First-principles data

1. GaAgMg₂Te₃Se (#8): MN12-SX calculated VBM–CBM gap 2.2 eV